First-principles data

| crystal | symmetry | method | remark | ΔE_mix vs. Immm Pd₄Ag and Immm Ni₄Ag [meV atom⁻¹] |
|---|---|---|---|---|
| NiPd₃Ag intermetallic | C2/c | BLYP | doubtful: it includes the strain energy of another functional's geometry | 9.819 |